| formula | space group | system | theory | remark | result |
|---|---|---|---|---|---|
| pristine rhodium (111) substrate | - | surface Rh atom (bonded to 9 Rh, and to O of the adsorbate; 0.1 Å above the adsorbate-free surface's top heavy atom; one of 3 alike) beside adsorbed atomic O, adsorption density 1.01 nm⁻² | PBEsol ΔSCF on r2SCAN+rVV10 geometries | - | core-level Rh 3d5/2 binding energy (from the Fermi level, calibrated to one measured line) 307.08 eV; core-level Rh 3d5/2 binding-energy shift (relative to the substrate's own line) -0.14 eV |
| tetragonal PbTiO3 | - | In substitutional on Ti | DD-RSH-CAM | this charge state isn't settled | distance from the In atom to its nearest neighbour, O (charge +1) 2.06 Å; displacement of the In atom from the lattice site (charge +1) 0.11 Å; distance from the In atom to its nearest neighbour, O (charge 0) 2.08 Å; displacement of the In atom from the lattice site (charge 0) 0.04 Å; distance from the In atom to its nearest neighbour, O (charge -1) 2.03 Å; displacement of the In atom from the lattice site (charge -1) 0.08 Å |
| Zr-Al compound Zr5Al4 | No. 193 | - | optB88-vdW//rev-vdW-DF2 | - | harmonic enthalpy of formation at 298 K -0.424 eV/atom |
| ZrO2(-111) (monoclinic, clean surface) | - | surface Zr atom (bonded to 5 O, and to 2 F of the adsorbate; 0.7 Å below the adsorbate-free surface's top heavy atom; one of 2 alike) beside reacted F2 (split into 2 × F (on Zr)), adsorption density 0.75 nm⁻² | r2SCAN ΔSCF on r2SCAN+rVV10 geometries | its lab check passed, but had no case like this; other products may be lower; less sure for a transition metal in a compound | core-level Zr 3d5/2 binding-energy shift (relative to the substrate's own line) 0.55 eV; initial-state part of the Zr 3d5/2 shift (relative to the substrate's own line) 0.42 eV; final-state (screening) part of the Zr 3d5/2 shift (relative to the substrate's own line) 0.13 eV |
| thermal atomic layer deposition of Mo3Si from MoCl5 followed by SiH2I2 on the Si-terminated Mo3Si(110) surface | - | doses: 10 Pa for 2 s then 100 Pa for 10 s, with 5 s purges | a mean-field microkinetic model on rev-vdW-DF2 (worse than guessing on published processes) | this model missed its lab check; some by-products' volatility is assumed; etching; that may be false, as this functional puts deposition too far uphill; the amount may depend on the film's assumed reach | net Mo growth per cycle (400 °C) -4.8 atoms/nm²; net Si growth per cycle (400 °C) -1.6 atoms/nm² |
| Ni/Si-terminated NiSi(111) with one Ni atom 1.7 Å below the surface replaced by Sn | - | axis convention b < a < c, Sn relaxes away from the substitutional site | r2SCAN+rVV10 on rescaled rev-vdW-DF2 geometries | the same calculation in rev-vdW-DF2 missed its lab check on pure metals; metastable, as the impurity lies over 1 eV lower away from the site; reference state: metastable, as a structure with a displaced host atom lies over 1 eV lower | segregation energy (from the like site 4.0 Å deep, negative if this site is favored) -1.22 eV |
| amorphous In-Ga-Zn oxide (In:Ga:Zn = 10:1:1) | - | In atom (bonded to 5 O; 3.89 Å from the defect) at interstitial H (charge +1; as a hydroxyl; nearest metals Ga at 2.4 Å, In at 2.6 Å, In at 2.9 Å, In at 3.1 Å and In at 3.3 Å) | r2SCAN | not checked against measurements; a learned potential made the glass; includes a lasting rearrangement of the glass; without the cell's charged background, about 0.2 eV higher per unit of positive charge; with the core hole its sign may differ | initial-state In 1s binding-energy shift (relative to its element's mean in the defect-free film) 0.36 eV; initial-state In 1s binding-energy shift (relative to the same atom without the defect) 0.27 eV |
| gas-phase dissociation SnH3Et → SnH3 + C2H5 | - | - | PBE0-D3(BJ)//ωB97X-D3(BJ) | not checked against measurements | bond dissociation energy at 0 K 2.63 eV |
| Mo(CO)6 on a clean silicon (100) surface, p(2×2) reconstruction with asymmetric (buckled) dimers | - | molecular adsorbate, areal density 0.85 nm⁻² | RPBE-D3//r2SCAN+rVV10 | the same calculation in r2SCAN+rVV10 missed its lab check; at best metastable, as a reacted form is lower in r2SCAN+rVV10 | adsorption energy (negative if bound) -0.06 eV |
| melt-quenched amorphous InGaZnO4 (quench rate 270 K/ps) | - | Ga atom (bonded to 4 O; to 5 O without the defect; 2.96 Å from the defect) at an O vacancy holding one H (charge -1; as H on metal; the missing O was bonded to 2 In and 1 Ga; nearest metals Zn at 1.5 Å, In at 1.9 Å, Zn at 2.1 Å, Zn at 2.6 Å and Ga at 3.0 Å) | r2SCAN | such values missed their lab check; a learned potential made the glass; metals trap two of the electrons, and in HSE06 such forms are almost never as stable as charge +1; includes a lasting rearrangement of the glass | quadrupole coupling C_Q of ⁷¹Ga 13.9 MHz; field-gradient asymmetry η 0.83 |
| a single Mo adatom on Cu(110) under 3% of biaxial tension | - | - | r2SCAN+rVV10 | this method missed its lab check on metal adatoms; one such structure, met by chance | adsorption energy from the free atom, once it has entered or rearranged the surface -3.583 eV |
| loss of one H atom from adsorbed SiHCl3 to the surface, forming SiCl3* and H*, on Si-terminated TiSi2 (C54) (111) | - | - | optB88-vdW//rev-vdW-DF2 | the same calculation in rev-vdW-DF2 missed its lab check; an earlier saddle may be higher; only an estimate, as no saddle converged | energy of the transition state relative to the gas-phase reactant -0.43 eV |
| M-phase (P21/c) HfO2 (-111) film with 6 layers of metal ions and vacuum on both sides | - | 2×1 cell, bare, doped with 2 Al for Hf and 1 O vacancy per 87 Å² cell, dopants in the middle layers | r2SCAN+rVV10 | not checked against measurements | solution energy (taking up corundum and giving off monoclinic HfO2) 1.709 eV per Al; magnitude of the change on doping in the vacuum-level step 0.03 eV |
| polar orthorhombic (Pca21) ZrO2 with Ti on 6.25% of the cation sites | - | (001) thin film under -1% biaxial strain, one quasirandom Zr30Ti2O64 supercell | LDA | not checked against measurements | lattice constant a 5.149 Å; lattice constant b 4.945 Å; lattice constant c 5.048 Å |
| gaseous Si(NMe2)3(OAc) | - | - | PBE0-D3(BJ) | - | dipole moment 1.81 D; HOMO energy -6.27 eV; theoretical HOMO-LUMO gap 6.00 eV; zero-point energy 792.4 kJ/mol; standard entropy at 298 K 592 J/(mol K); harmonic wavenumber of the strongest infrared band 1032 cm-1 |
| free pair of neutral hydrogen and zirconium atoms | - | spin treatment: unrestricted, state: lowest found | scalar-relativistic r2SCAN | - | net number of unpaired spins (0.25 Å apart) 5; net number of unpaired spins (0.3 Å apart) 5; net number of unpaired spins (0.35 Å apart) 5; net number of unpaired spins (0.4 Å apart) 5; net number of unpaired spins (0.45 Å apart) 3; net number of unpaired spins (0.5 Å apart) 3 |
| gas-phase dissociative electron attachment e⁻ + InMe(OMe) → In(OMe) + CH3⁻ | - | - | CCSD(T)//ωB97X-D3(BJ) | not checked against measurements | thermochemical threshold energy at 0 K 0.54 eV |
| CH3C(CH2)NC(CH3)NC(CH2)CH3(ads) → CH3C(CH2)NC(CH3)NC(CH2)CH2(ads) + H(ads) on Ni-terminated δ-Ni2Si(100) (axes b < a < c) | - | - | rev-vdW-DF2 | not checked against measurements | reaction energy (each species adsorbed separately) 0.29 eV |
| AuCu3-type LuPt3 | - | relaxed using the r2SCAN functional | HSE06 | - | ballistic conductance per area (across the (001) plane) 0.639 ×10¹⁵ S/m²; ballistic conductance per area (across the (110) plane) 0.669 ×10¹⁵ S/m²; ballistic conductance per area (across the (111) plane) 0.704 ×10¹⁵ S/m² |
| α-quartz SiO2 | - | pair made of a Hf substitutional on Si and the O self-interstitial, C1 geometry, q = -2 | PBEsol at r2SCAN's lattice | - | bond length O-Si (at the defect) 1.697 Å |
| bare Ir(111) | - | Si atom (in SiH; bonded to H, and to 3 Ir of the surface) of reacted SiH4 (split into SiH (on Ir) and 3 × H (on Ir)), coverage 0.98 per nm² | RPBE ΔSCF on r2SCAN+rVV10 geometries | its lab check passed, but had no case like this; other products may be lower | core-level Si 2p3/2 binding energy (from the Fermi level, calibrated to one measured line) 99.88 eV |
| the reaction CHCCCH* → CHCCC* + H* on Mo(321) | - | - | rev-vdW-DF2 | not checked against measurements | reaction energy (each species adsorbed separately) -0.37 eV |
| C-type Y2O3 | - | B diffusing interstitially, path: the lowest for long-range travel, charge +3 | HSE06 | a rival form or path lies close; not checked against measurements | migration volume (positive if pressure raises the barrier) -2.4 Å³; slope of the migration barrier with tensile biaxial strain in the (001) plane (minimum over orientations) -76 meV/%; slope of the migration barrier with tensile biaxial strain in the (001) plane (maximum over orientations) 85 meV/%; slope of the migration barrier with tensile strain under uniaxial stress along [110] (minimum over orientations) -43 meV/%; slope of the migration barrier with tensile strain under uniaxial stress along [110] (maximum over orientations) 94 meV/% |
| β-Si3N4(0001) surface with 6.0 NH2/nm² and 6.0 NH/nm² | - | reaction N-Hf(NH2)(NMe2)2* + NH3 → N-Hf(NH2)2(NMe2)* + HNMe2 (co-reactant's ligand exchange; following N-H* + Hf(NMe2)4 → N-Hf(NMe2)3* + HNMe2 and then N-Hf(NMe2)3* + NH3 → N-Hf(NH2)(NMe2)2* + HNMe2; the grafted Hf is bonded to one NH and one NH2 of the surface), slab model with a 1.50 nm² lateral cell | r2SCAN+rVV10 | - | length of the new Hf-N bond in the product 2.03 Å |
| free pair of neutral calcium and antimony atoms | - | energetically most favorable electronic state identified | scalar-relativistic r2SCAN | - | energy of the next electron configuration found above the lowest (0.9 Å apart) 0.81 eV; energy of the next electron configuration found above the lowest (1 Å apart) 0.23 eV; energy of the next electron configuration found above the lowest (1.2 Å apart) 0.89 eV; energy of the next electron configuration found above the lowest (1.3 Å apart) 0.05 eV; energy of the next electron configuration found above the lowest (1.4 Å apart) 0.72 eV; energy of the next electron configuration found above the lowest (2.2 Å apart) 0.35 eV |
| orthorhombic Pca2_1 Hf0.5Zr0.5O2 with Al and Ge on 6.25% and 3.12% of the cation sites and compensating V_O on 1.56% of the O sites | - | cell and ions relaxed to zero stress, single Zr15Hf14Al2GeO63 SQS cell, single-domain state, 1 along the long axis, 3 along P measured from the fluorite phase | r2SCAN+rVV10 | not checked against measurements | piezoelectric constant e33 -1.67 C/m²; piezoelectric constant e31 -2.18 C/m²; piezoelectric constant e32 -1.83 C/m²; piezoelectric constant e15 -0.34 C/m²; piezoelectric constant e24 0.90 C/m² |
| gaseous (SiMe2OMe)2O⁻ | - | doublet, in loosely held pieces, anion of: 1,3-dimethoxytetramethyldisiloxane | ωB97X-D3(BJ) | the ion is at best metastable | zero-point energy 6.289 eV |
| adsorbed CH2OH on a ruthenium (0001) surface already covered with 1.3 ethylbenzene molecules per square nanometer | - | 1.59 nm² cell, PhEt: ethylbenzene | rev-vdW-DF2 | - | shortest bond from adsorbate C to surface Ru 2.13 Å; shortest bond from adsorbate H to surface Ru 1.99 Å; shortest bond from adsorbate O to surface Ru 2.29 Å; longest C-H bond length within the adsorbate 1.15 Å; C-O bond length within the adsorbate 1.48 Å; O-H bond length within the adsorbate 0.98 Å |
| NH2/H-terminated AlN(10-10) (one NH2 per surface Al, one H per surface N) | - | reaction N-AlMe2* + N → N-AlMe(CH2)* + NH (hydrogen abstraction by a radical; following N-H* + AlMe3 → N-AlMe2* + CH4; the grafted Al is bonded to one N and one NH2 of the surface), simulation box cross-sectional area: 0.93 nm2 | r2SCAN+rVV10 | - | N-H distance at the transition state (a bond that the reaction forms) 1.19 Å; C-H distance at the transition state (a bond that the reaction breaks) 1.48 Å; lower bound on the transition state's imaginary frequency 1048 cm-1 |
| substitutional F on the O site in the TaC(001)/m-HfO2(001)/TaC(001) metal–insulator–metal stack | - | interface #1, 2.1 Å from the electrode's outermost atomic layer, first shell of 2 Hf and 1 Ta, 7.5×10¹³/cm² | LAK | one site in one model; only metastable here; not checked against measurements | formation energy at the electrode's Fermi level (against F2 molecules and O2 molecules) 0.14 eV |
| one Pt atom on free-standing graphene with a divacancy | - | - | RPBE on r2SCAN+rVV10 geometries | the same calculation in r2SCAN+rVV10 missed its lab check | binding energy (at its deepest site, against the free atom, positive if bound) 5.86 eV; energy relative to the free atom (at the transition state for passing through) -5.63 eV; energy relative to an adatom on the pristine sheet (at its deepest site) -4.77 eV; energy relative to an adatom on the pristine sheet (at the transition state for passing through) -4.54 eV |
| HfZrO4 | P21 | interstitial Zn, an ordered alloy | DD-RSH-CAM | a lower state may be missing; this method missed its lab check | transition level above valence band (+2/0) 5.20 eV; transition level below conduction band (+2/0) 1.54 eV |